Calculated properties

Within r²SCAN+rVV10, β-Si3N4(10-10) with 1.5 × 10¹⁴ H atoms/cm² adsorbed on the previously clean surface (1.32 nm² cell) is found to have an E_VBM − E_vac for the upper half of the slab of -5.09 eV and an E_CBM − E_vac for the slab's top half of -2.97 eV.
Within r²SCAN+rVV10, HCl-adsorbed rutile GeO2(110) (surface density 3.7 HCl nm⁻², no preadsorbed species) (1.07 nm² cell) (remark: sensitive to the slab's thickness) is found to have an E_VBM − E_vac for the upper half of the slab of -7.75 eV and an E_CBM − E_vac for the slab's top half of -4.94 eV.
Within HSE06//r²SCAN+rVV10, fluorinated MgO(111), with 13.1 bridging F per nm², after adsorbing 8.7 HF per nm² (0.92 nm² cell) (remark: a rebuilt layer, which a real surface needn't reach) is found to have an E_VBM − E_vac for the upper half of the slab of -7.53 eV and an E_CBM − E_vac for the slab's top half of -1.19 eV.
Within HSE06//r²SCAN+rVV10, HF-exposed hydroxylated m-ZrO2(001) (starting surface 7.5 bridging OH/nm², HF uptake 0.9 per nm²) (1.07 nm² cell) is found to have an E_VBM − E_vac for the upper half of the slab of -7.90 eV and an E_CBM − E_vac for the slab's top half of -2.41 eV.
pristine p(2×2)-reconstructed Si0.5Ge0.5(100) slab with tilted dimers after O adsorption at 9.8 per nm² (1.23 nm² cell) was studied in r²SCAN+rVV10 (remark: a rebuilt layer, which a real surface needn't reach; one random arrangement of the alloy; this method missed its lab check on level shifts), where its E_VBM − E_vac for the upper half of the slab equals -4.68 eV and its E_CBM − E_vac for the slab's top half equals -3.74 eV.
initially unpassivated 4H-SiC(11-20) with 14.9 nm⁻² adsorbed O (1.07 nm² cell) was studied in HSE06//r²SCAN+rVV10 (remark: a lower structure may exist; a rebuilt layer, which a real surface needn't reach; r2SCAN+rVV10 missed its lab check on level shifts), where its E_VBM − E_vac for the upper half of the slab equals -6.28 eV and its E_CBM − E_vac for the slab's top half equals -3.78 eV.
initially bare α-quartz SiO2(0001), closed by siloxane bridges, after replacing 1.4 O per nm² by S (1.44 nm² cell) was studied in HSE06//r²SCAN+rVV10, where its E_VBM − E_vac for the upper half of the slab equals -8.07 eV and its E_CBM − E_vac for the slab's top half equals -1.26 eV.
Ge(111), with one H on each top Ge atom, after replacing 2.4 H per nm² by Br (1.25 nm² cell) was studied in r²SCAN+rVV10 (remark: this method missed its lab check on level shifts), where its E_VBM − E_vac for the upper half of the slab equals -5.29 eV and its E_CBM − E_vac for the slab's top half equals -4.50 eV.